First-principles data

Formula & Symmetry & Theory & Result \\
\hline
Li₂AuF₆ & P4₂/mnm & r2SCAN & density 5.20 g/cm³; cohesive energy 3.34 eV/atom \\
Ba₂Bi₂OSe₄ & C2/m & r2SCAN & density 6.29 g/cm³; energy above competing phases 32 meV/atom; cohesive energy 3.89 eV/atom \\
Co7Ge & Im-3m & r2SCAN & density 8.90 g/cm³; cohesive energy 4.60 eV/atom; states at Fermi level 0.77 per eV per atom \\
SF2 & P42/mnm & r2SCAN & formation energy -0.59 eV/atom \\
LaGaMoO6 & Pna21 & r2SCAN & volume 12.2 Å³/atom \\
Ti₂TaO₆ & P4̄2₁m & r²SCAN+U & formation energy -3.26 eV/atom \\
(010) LiB₂C₅N surface & Imm2 & r2SCAN & ionization potential 2.39 eV \\
Pt₂CuBe & Fm3̄m & PBEsol & density 15.59 g/cm³; energy above competing phases 83 meV/atom; states at Fermi level 0.23 per eV per atom \\